Simulation summary

Within DFT-LDA, single-layer NbOBr2 with the NbOI2-type structure (at +4% biaxial strain, in a form with the cell's two metals shifted opposite ways, on the polar form's lattice) (remark: not checked against measurements) is found to have an energy relative to the polar phase of 12.05 meV per 8-atom cell.